Simulation summary

W in Im-3m, substitutional Re on the W site at the 1/2⟨111⟩ 71° mixed dislocation, b = 1/2⟨111⟩, ξ ∥ ⟨111⟩, (110) glide plane, defect repeated periodically every 8.2 Å along the line; RPBE on PBEsol geometries (remark: the same calculation in r2SCAN missed its lab check); binding energy to the dislocation (positive if they attract) 0.48 eV
CSi in P6_3mc, substitutional O on the C site at a pure-edge threading dislocation (b = a), 4H form, slip vector 1/3⟨11-20⟩ on (1-100), line sense along [0001], best core structure found by energy, defect repeat distance along the line 10.1 Å; r²SCAN (remark: this method missed its lab check in Si; may not be converged with the cell's size; a better reconstructed core would probably bind less); binding energy to the dislocation (positive if they attract, Fermi level 0.69 eV above the valence band) 3.69 eV; binding energy to the dislocation (positive if they attract, Fermi level 1.38 eV above the valence band) 4.97 eV
AsGa in F-43m, substitutional Ge on the As site at the Ga-core undissociated 60° dislocation, Burgers vector 1/2⟨110⟩, line along ⟨110⟩, glide plane (111), core structure: glide set, with a 5/7 ring and a single period, one defect per 16.0 Å of line; r²SCAN (remark: this method missed its lab check in Si; includes the potential of a charged line, which depends on the cell); binding energy to the dislocation (positive if they attract, Fermi level 0.16 eV above the valence band) 0.48 eV; binding energy to the dislocation (positive if they attract, Fermi level 0.72 eV above the valence band) 0.48 eV
Pt in Fm-3m, substitutional Fe on the Pt site at the 1/2⟨110⟩ 60° dislocation, b = 1/2⟨110⟩, ξ ∥ ⟨110⟩, (111) glide plane, defect repeated periodically every 8.3 Å along the line; r2SCAN on PBEsol geometries (remark: this method missed its lab check in other metals; relaxed with another moment than this method's); binding energy to the dislocation (positive if they attract) 0.00 eV
Ta in Im-3m, Zr on Ta's site at the 1/2⟨111⟩ screw dislocation, Burgers vector 1/2⟨111⟩, line along ⟨111⟩, one defect per 8.5 Å of line; RPBE on PBEsol geometries (remark: the same calculation in r2SCAN missed its lab check); binding energy to the dislocation (positive if they attract) 0.20 eV
Si in Fd-3m, Ru interstitial at the perfect screw dislocation, Burgers vector 1/2⟨110⟩, line along ⟨110⟩, core structure: glide set, reconstructed with a double period, one defect per 15.4 Å of line; r²SCAN (remark: this method missed its lab check); binding energy to the dislocation (positive if they attract, charge 0) 0.97 eV
TeZn in F-43m, H_i at the 30° Te-core Shockley partial, 1/6⟨112⟩ Burgers vector, ⟨110⟩ line direction, (111) glide plane, lowest-energy core among those tried, defects 17.3 Å apart along the line; dielectric-dependent r2SCAN hybrid on r2SCAN geometries (remark: the same calculation in r2SCAN missed its lab check in Si; includes the potential of a charged line, which depends on the cell); binding energy to the dislocation (positive if they attract, charge +1) 1.46 eV
GaSb in F-43m, Sb-site O in the core of the 90° Sb-core Shockley partial, Burgers vector 1/6⟨112⟩, line along ⟨110⟩, glide plane (111), core structure: glide set, with the double-period reconstruction, one defect per 17.3 Å of line; HSE06 on r2SCAN geometries (remark: the same calculation in r2SCAN missed its lab check in Si; includes the potential of a charged line, which depends on the cell; an electronic state is unsure); binding energy to the dislocation (positive if they attract, Fermi level 0.1 eV above the valence band) 1.37 eV; binding energy to the dislocation (positive if they attract, Fermi level 0.58 eV above the valence band) 1.99 eV
Al in Fm-3m, Cr on Al's site at the 1/2⟨110⟩ 60° dislocation, Burgers vector 1/2⟨110⟩, line along ⟨110⟩, glide plane (111), one defect per 8.5 Å of line; RPBE on PBEsol geometries (remark: the same calculation in r2SCAN missed its lab check); binding energy to the dislocation (positive if they attract) 0.10 eV
AsB in F-43m, B-site Au in the core of the 90° B-core Shockley partial, Burgers vector 1/6⟨112⟩, line along ⟨110⟩, glide plane (111), core structure: glide set, with the double-period reconstruction, one defect per 13.5 Å of line; r²SCAN (remark: this method missed its lab check in Si; the clean dislocation would itself be charged); binding energy to the dislocation (positive if they attract, Fermi level at mid-gap, charge 0 at the core and -1 in the bulk) 2.04 eV
C in Fd-3m, Li on an interstitial site at the 90° Lomer dislocation, Burgers vector 1/2⟨110⟩, line along ⟨110⟩, glide plane (001), core structure: 5/7 ring, one defect per 10.1 Å of line; dielectric-dependent r2SCAN hybrid on r2SCAN geometries (remark: the same calculation in r2SCAN missed its lab check in Si; the crystal between the cell's cores is strongly sheared); binding energy to the dislocation (positive if they attract, Fermi level at mid-gap, charge 0 at the core and +1 in the bulk) 3.67 eV
CdTe in F-43m, V_Te defect at the 30° Shockley partial with Te core, 1/6⟨112⟩ Burgers vector, ⟨110⟩ line direction, (111) glide plane, lowest-energy core among those tried, defects 18.5 Å apart along the line; r²SCAN (remark: this method missed its lab check in Si; includes the potential of a charged line, which depends on the cell); binding energy to the dislocation (positive if they attract, Fermi level 0.51 eV above the valence band) 1.66 eV; binding energy to the dislocation (positive if they attract, Fermi level 1.12 eV above the valence band) 0.98 eV
AlSb in F-43m, Au substituting for Al at the Sb core of a 30° Shockley partial, Burgers vector 1/6⟨112⟩, line along ⟨110⟩, glide plane (111), core structure: glide set, with its core atoms paired along the line, one defect per 17.5 Å of line; r²SCAN (remark: this method missed its lab check in Si; includes the potential of a charged line, which depends on the cell); binding energy to the dislocation (positive if they attract, Fermi level 0.14 eV above the valence band) 1.05 eV; binding energy to the dislocation (positive if they attract, Fermi level 0.78 eV above the valence band) 0.77 eV
SZn in F-43m, P substituting for S at the Zn core of a 30° Shockley partial, Burgers vector 1/6⟨112⟩, line along ⟨110⟩, glide plane (111), core structure: glide set, unreconstructed, one defect per 15.2 Å of line; HSE06 on r2SCAN geometries (remark: the same calculation in r2SCAN missed its lab check in Si; includes the potential of a charged line, which depends on the cell); binding energy to the dislocation (positive if they attract, charge -1) 0.88 eV
GaN in P6_3mc, substitutional B on the Ga site at a pure-edge threading dislocation (b = a), Burgers vector 1/3⟨11-20⟩, line along [0001], glide plane (1-100), core structure: 5/7 ring, one defect per 10.4 Å of line; HSE06 on r2SCAN geometries (remark: the same calculation in r2SCAN missed its lab check in Si); binding energy to the dislocation (positive if they attract, charge 0) 2.78 eV
InP in F-43m, Fe substituting for In at the P core of a 90° Shockley partial, Burgers vector 1/6⟨112⟩, line along ⟨110⟩, glide plane (111), core structure: glide set, with the double-period reconstruction, one defect per 16.7 Å of line; dielectric-dependent r2SCAN hybrid on r2SCAN geometries (remark: the same calculation in r2SCAN missed its lab check in Si; includes the potential of a charged line, which depends on the cell); binding energy to the dislocation (positive if they attract, charge -1) 0.55 eV
GaP in F-43m, Si on P's site at the perfect screw dislocation, Burgers vector 1/2⟨110⟩, line along ⟨110⟩, core structure: glide set, reconstructed with a double period, one defect per 15.4 Å of line; dielectric-dependent r2SCAN hybrid on r2SCAN geometries (remark: the same calculation in r2SCAN missed its lab check in Si); binding energy to the dislocation (positive if they attract, charge -1) 0.76 eV
AlP in F-43m, Si substituting for P at the Al core of a 30° Shockley partial, Burgers vector 1/6⟨112⟩, line along ⟨110⟩, glide plane (111), core structure: glide set, with its core atoms paired along the line, one defect per 15.5 Å of line; r²SCAN (remark: this method missed its lab check in Si; includes the potential of a charged line, which depends on the cell); binding energy to the dislocation (positive if they attract, Fermi level 1.04 eV above the valence band) 0.89 eV; binding energy to the dislocation (positive if they attract, Fermi level 1.85 eV above the valence band) 0.18 eV
Ir in Fm-3m, Ti on Ir's site at the 1/2⟨110⟩ 60° dislocation, Burgers vector 1/2⟨110⟩, line along ⟨110⟩, glide plane (111), one defect per 8.1 Å of line; r2SCAN on PBEsol geometries (remark: this method missed its lab check in other metals); binding energy to the dislocation (positive if they attract) 0.54 eV
ZnSe in F-43m, Na on Zn's site at the Zn core of the 30° Shockley partial, Burgers vector 1/6⟨112⟩, line along ⟨110⟩, glide plane (111), core structure: glide set, unreconstructed, one defect per 16.0 Å of line; HSE06 on r2SCAN geometries (remark: the same calculation in r2SCAN missed its lab check in Si; includes the potential of a charged line, which depends on the cell); binding energy to the dislocation (positive if they attract, Fermi level 0.62 eV above the valence band) 0.97 eV; binding energy to the dislocation (positive if they attract, Fermi level 2 eV above the valence band) 0.97 eV
AlAs in F-43m, S on As's site at the Al core of the 90° Shockley partial, Burgers vector 1/6⟨112⟩, line along ⟨110⟩, glide plane (111), core structure: glide set, with the double-period reconstruction, one defect per 16.1 Å of line; r²SCAN (remark: this method missed its lab check in Si; includes the potential of a charged line, which depends on the cell); binding energy to the dislocation (positive if they attract, Fermi level 0.78 eV above the valence band) 0.68 eV; binding energy to the dislocation (positive if they attract, Fermi level 1.29 eV above the valence band) 0.68 eV
BN in F-43m, interstitial H at the perfect screw dislocation, Burgers vector 1/2⟨110⟩, line along ⟨110⟩, lowest core structure found, one defect per 10.2 Å of line; r²SCAN (remark: this method missed its lab check in Si); binding energy to the dislocation (positive if they attract, Fermi level 1.66 eV above the valence band) 2.88 eV; binding energy to the dislocation (positive if they attract, Fermi level 3.68 eV above the valence band) 4.39 eV
Ge in Fd-3m, interstitial Cu at the 90° Shockley partial, Burgers vector 1/6⟨112⟩, line along ⟨110⟩, glide plane (111), core structure: glide set, with the single-period reconstruction, one defect per 16.1 Å of line; r²SCAN (remark: this method missed its lab check in Si; the clean core has a lower form, which was corrected for); binding energy to the dislocation (positive if they attract, Fermi level 0.02 eV above the valence band) 0.50 eV; binding energy to the dislocation (positive if they attract, Fermi level 0.25 eV above the valence band) 0.96 eV
AlN in P6_3mc, Ga_Al at the perfect basal screw dislocation, Burgers vector 1/3⟨11-20⟩, line along ⟨11-20⟩, core structure: shuffle set, in the middle of a six-membered ring, one defect per 12.4 Å of line; r²SCAN (remark: this method missed its lab check in Si); binding energy to the dislocation (positive if they attract, Fermi level 0.28 eV above the valence band) 0.24 eV; binding energy to the dislocation (positive if they attract, Fermi level 4.6 eV above the valence band) 1.24 eV